Computed values

hexagonal B2 Np1 (space group P6/mmm), V(Np)×, supercell size: 24 atoms / HSE06 / density of states within about 0.4 eV of the Fermi level 0.455 states/eV per atom / spin polarisation near the Fermi level 5.93 % / net spin moment of the cell 1.338 μB / largest spin moment on one atom 2.886 μB
Cu3SbTe4 (space group I-42m), Zn substituting for Cu (site 2 of 2), 1 in 12 / HSE06 / density of states within about 0.4 eV of the Fermi level 0.230 states/eV per atom